DFT results

* K4SeS5 (Cm): DD-RSH-CAM calculated smallest direct gap 3.171 eV
* rhombohedral Mg₄Se₂Te₃Zn (R3m): HSE06 hybrid DFT mean electron mass 0.20 m_e
* Na5Al2 (R-3m): DFT (PBEsol) density of states within about 0.2 eV of the Fermi level 0.492 states/eV per atom, shear modulus (Hill average) 7.52 GPa, Young's modulus (Hill average) 19.68 GPa, elastic constant C11 35.53 GPa, elastic constant C12 9.17 GPa, elastic constant C13 4.88 GPa
* rhombohedral CdO (R3m): PET-OMAD-S (machine-learned potential) energy relative to the zinc blende structure -7.40 meV/atom
* orthorhombic PbPtSeTe (Pmn2₁): rVV10 energy of formation -0.2 eV/atom
* orthorhombic BiO₈SbSc₂ (Cmmm): DFT (PBEsol) bulk modulus 172 GPa
* MgCdO2 (R-3m): r2SCAN meta-GGA static permittivity 14
* rhombohedral Bi₂CaO₆Sn (R3), +1% uniaxial strain along [11-20]: DFT (PBEsol) static permittivity 37